Calculated properties

Within CCSD(T) with measured sublimation enthalpies, WCl6 (g) + 6 Zn(C2H5)2 (g) = W (s) + 6 Zn(C2H5)Cl (g) + 6 C2H4 (g) + 3 H2 (g) is found to have a reaction enthalpy at 298 K of -1.61 eV.